wurtzite BeO, O vacancy, neutral defect, directionally averaged by r2SCAN + T-matrix and Boltzmann transport (remark: this method missed its lab check; a lower structure may have been missed; this charge state may not be the stable one) -> lattice heat conductivity for 1 × 10¹⁷ defects per cubic centimetre at 300 K 353 W m-1 K-1, lattice thermal conductivity κL (300 K, 1e18 defects/cm³) 351 W m-1 K-1, phonon thermal conductivity at 300 K and a defect density of 1 × 10¹⁹ cm⁻³ 330 W m-1 K-1, lattice contribution to the thermal conductivity at 300 K with 1 × 10²⁰ defects per cm³ 226 W m-1 K-1, 300 K lattice thermal conductivity at a defect density of 1E21 cm-3 96.8 W m-1 K-1
β-CSi, Pd_C, +2 charge state, excluding phonon scattering by free carriers by HSE06 (partly with r2SCAN force constants) + T-matrix and Boltzmann transport (remark: the same calculation in r2SCAN missed its lab check on dopants that give free carriers; the defect's scattering is probably a little low; may not be converged in the phonon mesh; from a small supercell, whose images affect the defect strongly) -> lattice heat conductivity for 1 × 10¹⁷ defects per cubic centimetre at 300 K 538 W m-1 K-1, lattice thermal conductivity κL (300 K, 1e18 defects/cm³) 523 W m-1 K-1, phonon thermal conductivity at 300 K and a defect density of 1 × 10¹⁹ cm⁻³ 435 W m-1 K-1, lattice contribution to the thermal conductivity at 300 K with 1 × 10²⁰ defects per cm³ 201 W m-1 K-1
β-N4Si3 in P6_3/m, Ge_Si, q = -2, Ge relaxed off-site to a vacancy–interstitial-like geometry, no electron–phonon scattering, isotropic average by r2SCAN + T-matrix and Boltzmann transport (remark: this method missed its lab check on dopants that give free carriers; the defect's scattering is probably a little low; may not be converged in the phonon mesh; rough, as it's largely extrapolated to long waves; this method makes the pure crystal's conductivity far too high) -> 300 K lattice thermal conductivity at a defect density of 1E21 cm-3 30.3 W m-1 K-1
rocksalt MgO, S_O, electrically neutral by r2SCAN + T-matrix and Boltzmann transport (remark: this method missed its lab check) -> lattice heat conductivity for 1 × 10¹⁷ defects per cubic centimetre at 300 K 53.8 W m-1 K-1, lattice thermal conductivity κL (300 K, 1e18 defects/cm³) 53.6 W m-1 K-1, phonon thermal conductivity at 300 K and a defect density of 1 × 10¹⁹ cm⁻³ 51.9 W m-1 K-1, lattice contribution to the thermal conductivity at 300 K with 1 × 10²⁰ defects per cm³ 42.3 W m-1 K-1, 300 K lattice thermal conductivity at a defect density of 1E21 cm-3 24.3 W m-1 K-1